Simulation summary

D019 Fe3Ge (space group P63/mmc), double counting: fixed, kelvin: 600 by r2SCAN+DMFT at 600 K with a fixed double counting, paramagnetic => band gap of the paramagnetic state from DMFT 0.0 eV, max. long-lived local moment m<sub>z</sub> (DMFT, PM phase) 1.49 Bohr magnetons, maximum instantaneous local moment along a single axis (DMFT) 2.20 Bohr magnetons
monoclinic RuIrO<sub>5</sub> (space group P2<sub>1</sub>/c) by r2SCAN+rVV10 => formation enthalpy -0.9 eV atom⁻¹
(110) cubic LuScVFe<sub>3</sub> surface (space group P2<sub>1</sub>3) by r²SCAN => surface energy σ 2.0 J/m²
Ni3GaAs3 (space group Cm) by r2SCAN+rVV10 => average volume per atom 14 Å³/atom
(110) β-boron oxide surface (space group Cmc2<sub>1</sub>) by r²SCAN => surface energy σ 0.6 J/m² [experiment: B2O3 (phase not stated): mean surface energy 0.096 J/m² (solid)]
tetragonal Rb<sub>2</sub>Ba<sub>2</sub>OTe<sub>2</sub> (space group I4/mmm) by r²SCAN => average volume per atom 38 Å³/atom
θ-alumina (space group C2/m), non-spin-polarized by r²SCAN => mass per unit volume 3.62 g/cc, E<sub>coh</sub> 6.43 eV atom⁻¹ [experiment: Al2O3 (phase not stated): cohesive energy 3076 kJ/mol (298.15 K, enthalpy of atomisation at 298 K); Al2O3 (θ, C2/m): density 3.56 g/cm³ (293 K)]
triclinic copper ferrite (CuFe<sub>2</sub>O<sub>4</sub>) (space group P-1) by r2SCAN+U => mass per unit volume 5.22 g/cc, energy above the convex hull of competing phases 83 meV atom⁻¹ [experiment: CuFe2O4 (phase not stated): density 5.35 g/cm³ (X-ray density)]